Computed values

| formula | space group | system | functional | calculated E_gap [eV] | measured |
|---|---|---|---|---|---|
| cubic IrO2 | Pa-3 | (111) plane strained biaxially by +1% | DFT (PBEsol) | 0.00 | unstrained IrO2 (rutile, P42/mnm): band gap 0 eV (metallic, no gap) |